Calculated properties

We ran rev-vdW-DF2//r2SCAN+rVV10 on the reaction O-H* + O-InMe2* → (O)2InMe* + CH4 (later ligand exchange; following O-H* + InMe3 → O-InMe2* + CH4; the grafted In is bonded to one O of the surface) on amorphous SiO2 with an areal OH density of 4.1 groups/nm² (lateral cell area of 1.45 nm²) (remark: r2SCAN+rVV10 missed its lab check on barriers; one patch of a glass that a learned potential made) and found that its ΔE‡ is 1.03 eV and its Eb,rev referenced to the adsorbed products is 0.98 eV.
When the etch step (*Si)SiF3 + H2O(g) → *SiH + SiF3(OH)(g) (H2O breaking the last Si-Si back bond; once the site has reacted with 2 HF) on (111) surface of silicon with one H atop every top-layer Si atom (A = 1.15 nm² per surface cell) is calculated with ωB97M-V//r2SCAN+rVV10 (remark: r2SCAN+rVV10 missed its lab check on barriers; a lower path may exist), the activation energy from the adsorbed state is 1.75 eV, the apparent activation barrier relative to the separated reactants is 1.53 eV and the reverse barrier height referenced to the adsorbed products is 3.28 eV.